Simulation summary

compound & space group & case & functional & median mean free path of heat-carrying phonons [nm] & median v$_{g}$ of heat-carrying phonons [km/s] & median heat-carrier lifetime [ps] \\
\hline
IrRhBaO$_{6}$ & No. 149 & temp. 300 K & r2SCAN meta-GGA & 12 & 2.3 & 6.0 \\
NbFeMn$_{2}$O$_{6}$ & No. 146 & temp. 600 K & r2SCAN+U & 14 & 3.5 & 3.3 \\